| crystal | case | method | remark | isotropic ¹H hyperfine coupling [MHz] | principal ¹H hyperfine value (smallest in size) [MHz] | principal ¹H hyperfine value (middle in size) [MHz] | principal ¹H hyperfine value (largest in size) [MHz] |
|---|---|---|---|---|---|---|---|
| reduced-density amorphous InGaZnO$_4$ (ρ = 4.75 g cm⁻³) | H atom (neighbours In at 1.84 Å (which has 4 O), Zn at 1.85 Å (4 O); nearest O at 2.60 and 2.61 Å) at an O vacancy holding one H (charge 0; as H on metal; the missing O was bonded to 2 In and 1 Zn; nearest metals In at 2.1 Å, Zn at 2.5 Å, In at 2.5 Å, Zn at 2.6 Å and Zn at 3.7 Å) | HSE06 on r²SCAN geometries | not checked against measurements; a learned potential made the glass; this form is never the stable one in HSE06 | 34.9 | 30.5 | 31.1 | 43.1 |